Simulation summary

formula & symmetry & system & functional & substitution energy [eV] \\
\hline
hexagonal niobium telluride (Nb3Te4) & P63/m, hexagonal & I replacing Te (6-fold site), 1/16 substitution & DFT (PBEsol) & 0.57 \\
SbS2 & C2/m & Bi substituting for Sb (site 2 of 2), 1 in 12 & r2SCAN+D3(BJ)-ATM & -0.28 \\